## N-doped amorphous Ga-Zn-O (one N_O, Ga:Zn = 1:1), in place of an O atom that was bonded to two Ga (1.85, 1.89 Å) and two Zn (2.12, 2.25 Å)
HISS results
remark: a learned potential made the glass; not checked against measurements, and a related check on crystals missed; a single hole may be bound too weakly; one site in one model
transition level below conduction band (+1/0): 2.36 eV
transition level below conduction band (0/-1): 1.72 eV
transition level above valence band (+1/0): 1.40 eV
transition level above valence band (0/-1): 2.03 eV

## cubic germanium (Ge) (No. 227), (100) surface, topmost Ge site, optimized 1×1 slab, 19.9 Å thick, cut between layers with spacing d = 1.42 Å
r2SCAN results
outward displacement from the bulk site: -0.17 Å
lateral displacement from the bulk site: 0.86 Å
Bader charge: 0.16 e
shortest Ge-Ge distance: 2.483 Å

## diamond (carbon), substitutional yttrium, charge 0, spin 1/2, about Cs symmetry, nucleus: C with 4 C at 1.51 to 1.56 Å, 2.2 Å from the atom with the most spin, mean of 2 alike
r2SCAN on HSE06 geometries results
net spin on the atom (in its Voronoi cell): 0.022 electrons

## V_O near the a-HfO$_2$/a-Al$_2$O$_3$ interface, layer: amorphous Al$_2$O$_3$, distance from interface 1: 0.9 Å, bonded atoms: 2 Al + 1 Hf, Fermi level: VBM of a-HfO$_2$, reference: O$_2$ molecules
HISS results
remark: one site in one model; a lower structure may be missing; not checked against measurements
formation energy (charge +2): -1.58 eV

## reaction RhCp(CO)2* + O* → Rh(cyclo[CCHCHCHCH])(CO)2* + OH* on Rh(211) precovered with 7.9 O per nm², lateral cell area: 1.78 nm²
RPBE//rev-vdW-DF2 results
remark: the barrier may be too high, as the path starts above the reactants' lowest state; the layer rearranges into a higher form than its reference, and a lower one may exist; the clean surface's cell may differ in width
energy of the transition state less that on the clean surface, both relative to the gas: 3.92 eV

## HfO$_2$($\bar{1}$11) (monoclinic, chlorinated surface, 9.2 Cl/nm²), ligand transfer Cl* + CF3COOH → CF3COO* + HCl, which hands CF3COO to a top Hf atom (originally bonded to 4 O and 3 Cl), A = 1.31 nm² per surface cell
ωB97M-V//r2SCAN+rVV10 results
remark: r2SCAN+rVV10 missed its lab check on barriers; a lower path may exist; includes the strain of a crowded layer
activation barrier (from the adsorbed state): 1.63 eV
transition-state energy (relative to the separated reactants): 1.08 eV
overall barrier (largest rise from any state to a later one, desorption included): 1.63 eV

## Si (Fd-3m) with N on 0.463% of the Si sites (2.3×10²⁰ cm⁻³), periodic array of neutral dopants, at the undoped r2SCAN lattice, site symmetry 3m
r2SCAN results
remark: not checked against measurements; another form is close in energy, and other methods may prefer it
mean nearest-neighbor distance of N: 2.168 Å
shortest nearest-neighbor distance of N: 1.846 Å
longest nearest-neighbor distance of N: 3.134 Å
displacement of N from the lattice site: 0.58 Å
magnetic moment per dopant: 1 μB
mean nearest-neighbor distance of the replaced atom in the undoped host: 2.357 Å

## α-cristobalite SiO2(101) with 4.9 single silanols per nm², band of the O-H stretch of hydrogen-bonded OH bonded to Al and Si (one mode per cell) at the reacting site after the step Al-O-H* + Hf(NMe2)4 → Al-O-Hf(NMe2)3* + HNMe2 (earlier: AlMe3 monomer binds at O-H and loses Me as CH4, then H2O replaces the grafted group's Me with OH, releasing CH4 (twice)), 1.6 nm² cell
r2SCAN+rVV10 results
remark: such values missed their lab check in r2SCAN+rVV10; the product may have lower forms
harmonic wavenumber: 3363 cm-1
harmonic wavenumber with D in place of H: 2451 cm-1